Simulation summary

- clean NiSi(010) (Pnma setting, b the shortest axis), surface Si atom (bonded to 4 Ni and Si, and to As of the adsorbate; 0.1 Å above the adsorbate-free surface's top heavy atom) beside reacted AsH3 (split into AsH (on Ni and Si) and 2 × H (on Si)), adsorption density 0.89 nm⁻²: PBEsol ΔSCF on r2SCAN+rVV10 geometries (remark: its lab check passed, but had no case like this; the thin slab distorts; the surface is metastable, as it has a lower form; other products may be lower) Fermi-referenced Si 2p3/2 XPS binding energy calibrated to a single measured peak 99.63 eV, Si 2p3/2 core-level shift with respect to the substrate line -0.14 eV
- gaseous Sb(OSiMe3)3: PBE0-D3(BJ) shortest Sb-O distance, centre to ligand 1.930 angstrom, longest Sb-O bond length, centre to ligand 1.942 angstrom, IAO net atomic charge on the central antimony atom 1.49 e, q(Sb) of the central atom from Bader analysis 1.97 e
- reaction Ru(tmm)(CO)3* → Ru(CO)3* + tmm* on Ru(0001) precovered with 3.8 NH per nm², 1.59 nm² cell, tmm: trimethylenemethane: harmonic transition-state theory on RPBE//rev-vdW-DF2 (remark: the barrier may be too high, as the path starts above the reactants' lowest state; DFT didn't follow the whole path; may be too fast, as any rise to the separated fragments isn't counted) log10 γ (reaction probability per gas-phase collision with the surface, no blocking by the layer, 300 °C) -9.3
- gas-phase reaction NbH5 + NH3 → NbH4(NH2) + H2: transition-state theory on CCSD(T)//ωB97M-V (remark: not checked against measurements; the reactants first form a complex; the barrier from the reactants' complex may be much higher; at the collision or kT/h limit) common logarithm of the pseudo-unimolecular rate constant in s⁻¹ at 200 °C with the co-reactant at 100 Pa 7.0
- β-Ga2O3 (C2/m) containing Cl_O defects at 9.5×10²⁰ cm⁻³ (1.67% of all O sites), periodic array of neutral dopants, site beside 3 Ga (1 of them tetrahedral), at the undoped r2SCAN lattice, no spin-orbit coupling: TASK on r2SCAN geometries (remark: not checked against measurements) ΔE_VBM (doped minus undoped, host cores aligned) -0.003 eV, spectral weight PKm(k) of the valence band edge state 96 %, Cl share of the VB edge 1.4 %, CBM shift upon doping, with host-core alignment -0.033 eV, CBM spectral weight 98 %, projection of the CBM state onto Cl 0.7 %
- homonuclear pair of neutral zirconium atoms in isolation, zero of energy at infinitely separated atoms, lowest electronic state obtained: scalar-relativistic Hartree-Fock (remark: not checked against measurements) interatomic potential energy U(r) at r = 0.8 Å 498.9 eV, interatomic potential energy U(r) at r = 0.9 Å 317.2 eV, interatomic potential energy U(r) at r = 1 Å 203.7 eV, interatomic potential energy U(r) at r = 1.1 Å 130.6 eV, interatomic potential energy U(r) at r = 1.2 Å 84.55 eV, interatomic potential energy U(r) at r = 1.3 Å 54.71 eV
- a-MoO3 with 4.1 OH/nm² (Mo native oxide model), reaction [C2H5O]* + MoCl5 → Cl* + [C2H5O]MoCl4 at a full inhibitor layer of ethanol (bound by EtOH + OH* → C2H5O* + H2O; 3.4 per nm²), surface cell area 1.46 nm², p = 10 Pa: transition-state theory on r2SCAN+rVV10 (remark: not checked against measurements; from a constrained structure, not a true saddle; one patch of a glass that a learned potential made; the products lie above the transition state; with estimated vibrations) Arrhenius activation energy of the surface reaction starting from the adsorbed state at 400 °C 0.81 eV, log10 of the prefactor of the reaction from the adsorbed state in s⁻¹ at 400 °C 13.2, lg(k/s⁻¹) for the reaction starting from the adsorbed state, 400 °C 7.2, base-10 logarithm of the reactive sticking coefficient, 400 °C -0.1
- gas-phase reaction Hf(CH3O)3Cp + C6H5OH → Hf(OC6H5)(CH3O)3 + CpH, second reactant: a molecular model of a phenolic hydroxyl; surface modeled: an oxidised carbon mask, or a resist: PW6B95-D3(BJ)//ωB97X-D3(BJ) (remark: not checked against measurements; part of the path wasn't followed, so the barrier may be higher) activation enthalpy ΔH‡ at 298 K for the singlet pathway from isolated reactants 57.2 kJ/mol
- C40 tantalum digermanide, after r2SCAN structural relaxation: LAK + Boltzmann transport with a constant mean free path (remark: the same calculation in r2SCAN missed its lab check) normal Hall coefficient at 295 K (low field along a, negative for n-type conduction) 3.37 ×10⁻¹⁰ m³/C, RH (ordinary, B → 0, B ∥ c, T = 295 K, negative if electron-like) 5.20 ×10⁻¹⁰ m³/C, orientation-averaged normal Hall coefficient at 295 K (low field, negative for n-type conduction) 3.98 ×10⁻¹⁰ m³/C
- Gd,Sc-codoped polar orthorhombic (Pca2_1) Hf0.5Zr0.5O2 with Gd on 6.25% and Sc on 6.25% of the cation sites and compensating vacancies on 3.12% of the O sites, zero pressure, one Hf14Zr14Gd2Sc2O62 SQS: HSE (remark: not checked against measurements; the polar phase is strongly distorted) Hill average of the bulk modulus, KH 195 GPa, modulus of rigidity (Hill average) 88 GPa
- CH3CH2CH adsorbed on the (110) facet of Al3Ti with Al as the terminating layer: rev-vdW-DF2 (remark: this method missed its lab check) ΔE_form (ref. CH4(g) and H2(g)) 2.10 eV
- amorphous HfO2 with 6.7 OH per nm², 3-hexyne adsorbed, 1.19 nm² cell: ωB97M-V//r2SCAN+rVV10 (remark: not checked against measurements; one patch of a glass that a learned potential made) molecular E_ads, negative for exothermic adsorption -1.04 eV
- Mo self-adatom on the (110) face of BCC Mo, without surface reconstruction: r2SCAN + transition-state theory with r2SCAN vibrations (remark: this method missed its lab check) log10 of the surface-defect hopping diffusivity in cm²/s at 300 °C, transverse to [001] -7.6, log10 δD_s (cm³/s) at 100 °C, ⊥ [001] -33.6, log10 δD_s (cm³/s) at 300 °C, ⊥ [001] -25.3, log10 δD_s (cm³/s) at 400 °C, ⊥ [001] -23.0
- gaseous SiMe2(SMe), name: (methanethiolato)dimethylsilicon: ωB97M-V without VV10//ωB97X-D3(BJ) dipole moment 1.38 D
- ZnInGaO4 (indium gallium zinc oxide) (R3m, rhombohedral), substitutional Fe impurity at the Ga site (FeGa), ordered structure, neutral charge state, 5 unpaired electrons, defect concentration 1×10²⁰ cm⁻³: PBEsol (partly with r2SCAN force constants) + T-matrix and Boltzmann transport (remark: the same calculation in r2SCAN missed its lab check; leaves out scattering by the defect's spin or reorientation; the real, disordered material conducts heat much less well) average defect scattering rate of 0.5 THz phonons from mass contrast alone 0.00024 ns⁻¹, average defect scattering rate of 1 THz phonons from mass contrast alone 0.0038 ns⁻¹, average defect scattering rate of 1.5 THz phonons from mass contrast alone 0.020 ns⁻¹, average defect scattering rate of 2 THz phonons from mass contrast alone 0.059 ns⁻¹, average defect scattering rate of 3 THz phonons from mass contrast alone 0.14 ns⁻¹, average defect scattering rate of 4 THz phonons from mass contrast alone 0.88 ns⁻¹
- amorphous Al2O3 with 7.2 OH per nm², band of the Si-O stretch of O bonded to Al and Si (mixed with the Al-O stretch of O bonded to Al and Si; one mode per cell) at the reacting site after the step O-H* + SiMe3(NMe2) → O-SiMe3* + HNMe2, 1.1 nm² cell: GGA-PBEsol (remark: not checked against measurements; one small patch, and a learned potential made the glass; the product may have lower forms; rough, from few k-points) integrated IR absorption intensity per cell, summed over both in-plane polarisations 330 km/mol
- ZrAl3 (zirconium trialuminide) (I4/mmm, tetragonal), (101) facet, outer planes as cut: Zr/Al/Zr/Al at depths of 0.0/0.5/0.9/1.4 Å, axes: 4.0 × 4.0 × 17.3 Å: optB88-vdW//rev-vdW-DF2 (remark: not checked against measurements) work function Φ 3.6 eV [measured: ZrAl3 (phase not stated): work function = 3.31 eV (1400 K, approximate)]
- hydroxylated α-cristobalite SiO2(101) (single silanols, 4.9 OH/nm²), band of the Si-O stretch of OH bonded to Si (mixed with the motion of the slab's own bonds; one mode per cell) at the reacting site after the step O-H* + Ru(EtCp)(dmpd) → O-Ru(EtCp)* + Hdmpd (dmpd = 2,4-dimethylpentadienyl), 1.6 nm² supercell: r2SCAN+rVV10 (remark: such values missed their lab check in r2SCAN+rVV10; the product may have lower forms) harmonic vibrational frequency 927 1/cm, harmonic wavenumber with deuterium substituted for hydrogen 927 1/cm
- a free-standing (010) film of 6 cation layers cut from monoclinic (P21/c) Hf0.5Zr0.5O2, Hf and Zr in alternate planes, with 1 H2O taken up on each face per 27 Å² cell: PBEsol on r2SCAN+rVV10 geometries (remark: the same calculation in r2SCAN+rVV10 missed its lab check) surface formation energy (mean of both faces, relative to the crystal and free H2O at 0 K) 0.6 J/m², total-energy change on adsorption per H2O added to the pristine slab (negative if stabilizing) -1.325 eV
- the gas-phase dissociative electron attachment e⁻ + ZrHF → ZrF + H⁻: ωB97M-V//ωB97X-D3(BJ) (remark: not checked against measurements; a ground state's spin is unsure) 0 K thermochemical threshold energy 2.18 eV
- a-InGaZnO (In:Ga:Zn = 1:2:1), O atom (bonded to 3 In and 1 Ga; 3.89 Å from the defect) at an O vacancy holding one H (charge -1; as H on metal; the missing O was bonded to 3 In and 1 Ga; nearest metals Ga at 2.3 Å, In at 2.3 Å, In at 2.4 Å, In at 2.5 Å and Zn at 3.1 Å): HSE06 on r2SCAN geometries (remark: such values missed their lab check; a learned potential made the glass; it may ionize in a larger cell; metals trap two of the electrons, and in HSE06 such forms are almost never as stable as charge +1; includes a lasting rearrangement of the glass) C_Q (e²qQ/h) of ¹⁷O 3.18 MHz
- H3O⁺-mediated Si–N hydrolysis in the SiN_x cluster model Si(NH2)2(OH)-NHSiH3 in aqueous acid, explicit solvation by 3 further H2O, 1 mol dm⁻³ etchant, by an associative mechanism: LC-ωPBE-D3(BJ)/SMD//B3LYP-D4 (remark: this method missed its lab check; probably overstates the barrier, as another protonated group would leave first; ωB97M-V's Si-N barriers are far below those from measured etch rates) Gibbs free energy barrier at 25 °C (largest rise from the reactants or any preceding minimum) 51.7 kJ/mol, log10 of the Eyring rate constant per bond (s⁻¹) at 25 °C and 1 M etchant 3.7
- C on Se's site in free-standing monolayer SnSe (puckered): rev-vdW-DF2 (remark: an unsure charge correction; its spin or shape changed in this method; such values missed their lab check) (0/2+) CTL above the VBM -0.29 eV, (0/2+) CTL below the CBM 1.30 eV, (+2/0) transition level referenced to vacuum -4.83 eV
- BuPO3H2 adsorbed on bare W(110), intact molecule, surface coverage 0.67 nm^-2: r2SCAN+rVV10 (remark: at best metastable, as a reacted form is lower in r2SCAN+rVV10) shortest interfacial O-W bond, adsorbate O to substrate W 2.24 angstrom, largest-magnitude change in P-O bond length on adsorption (signed) 0.069 angstrom, largest-magnitude change in O-H bond length on adsorption (signed) 0.044 angstrom, largest-magnitude change in P-C bond length on adsorption (signed) -0.014 angstrom
- InSb (indium antimonide) (F-43m, cubic), glide on (110) with slip vector 1/2[1-10]: PBEsol on r2SCAN geometries (remark: not checked against measurements) unstable stacking-fault energy, relaxed only along the normal 700 mJ/m²
- aqueous oxidation of the Si-Si bond of SiH(OSiH3)2-SiH3 (a cluster model of silicon's native oxide) by HO2⁻, with 3 extra water molecules treated explicitly, 1 mol L⁻¹ etchant, oxidation via a multistep mechanism: r2SCAN-D4/SMD//B3LYP-D4 (remark: this method missed its lab check; the change with temperature is unreliable) log10 of the Eyring rate constant per bond (s⁻¹) at 80 °C and 1 M etchant 7.4
- substrate-free HfO2 film with a thickness of 6 cation layers, cut parallel to the (100) plane of the polar Pca21 crystal, polar axis c, 1×2 cell, bare, doped with 1 La for Hf and 1 interstitial H per 51 Å² cell, dopants in the second cation layer: PBEsol on r2SCAN+rVV10 geometries (remark: the same calculation in r2SCAN+rVV10 missed its lab check; includes a lasting rearrangement of the host; includes a move of the H to the surface; the doped film is only metastable with the dopants in the middle) relative energy of La at this site vs. the film center (negative if more stable here) -0.428 eV per La
- Al2Ti (Cmmm, orthorhombic), Al-site vacancy (VAl), the Al 2d position (a < b): RPBE + dilute-defect thermodynamics (remark: not checked against measurements) effective defect formation energy in the stoichiometric compound at low temperature 1.60 eV
- Si(100) (2×1) surface with two H per dimer, one on each dimer atom, reaction Si-H* + CoCp2 → Si-Co(C5H5)* + CpH (ligand exchange on a hydrogen-ended surface), surface cell area 1.18 nm²: r2SCAN+rVV10 (remark: not checked against measurements; its electronic state is in doubt) energy of reaction between isolated reactants and isolated products 1.11 eV, desorption energy of the gaseous product 0.91 eV
- *SiH2Cl → *SiH2 + *Cl on t-MoSi2(112) (tetragonal phase, Si-terminated): harmonic transition-state theory on optB88-vdW//rev-vdW-DF2 (remark: the same calculation in rev-vdW-DF2 missed its lab check on barriers; the saddle is mainly another motion than the bond's breaking) log10 of the rate constant of the forward reaction in s⁻¹ at 200 °C 4.1, log10 of the rate constant of the forward reaction in s⁻¹ at 300 °C 5.5, log10 of the rate constant of the forward reaction in s⁻¹ at 400 °C 6.5, log10 of the site-normalized backward rate constant in s⁻¹ at unit coverages, 300 °C 2.3
- Σ11 (113)[1-10] symmetric tilt grain boundary in bcc Nb: r2SCAN + Landauer transport (remark: this method missed its lab check) resistance-area product 0.605 fΩ m², ⟨R⟩, average electron reflection probability 53.5 %, area-normalized Landauer conductance 0.8853 ×10¹⁵ S/m²
- La,Ge-codoped polar orthorhombic (Pca2_1) HfO2 with La on 12.5% and Ge on 6.25% of the cation sites and compensating vacancies on 3.12% of the O sites, stress-free, one Hf26La4Ge2O62 SQS, homogeneous ferroelectric reversal along the tetragonal-mediated path: HSE06 on r2SCAN+rVV10 geometries (remark: not checked against measurements; the polar phase is strongly distorted; the tetragonal structure is distorted; the reversed state isn't stable) barrier to the t-phase 29.8 meV per formula unit